| compound | space group | functional | volume [Å³ per atom] |
|---|---|---|---|
| cubic Hf16Ni31CdAl16 | I-43m | r2SCAN meta-GGA | 13.9 |
| orthorhombic NbCoGe | Pnma | r2SCAN meta-GGA | 14.0 |
| orthorhombic BaBeO2 | Cmcm | r2SCAN meta-GGA | 18.8 |
| NaZr2TaC2S2 | R-3m | r2SCAN meta-GGA | 15.3 |
| trigonal MnRh2Ga3 | P-3m1 | r2SCAN meta-GGA | 13.9 |
| La2TbAu2As4 | C2/m | r2SCAN meta-GGA | 25.0 |
| rhombohedral Pt7Te2 | R32 | r²SCAN+D4 | 17.1 |
| monoclinic GdAgGe28Te6Se24 | Pm | r2SCAN meta-GGA | 25.3 |
| orthorhombic TaWTcC2N | Pmm2 | r2SCAN meta-GGA | 10.3 |
| rhombohedral Ba3Si6O12N2 | R-3 | r2SCAN meta-GGA | 13.7 |
| orthorhombic Li2GeSe3 | Cmc2_1 | r2SCAN meta-GGA | 24.2 |
| triclinic Sr4YBi2AlO12 | P-1 | r²SCAN+rVV10 | 13.6 |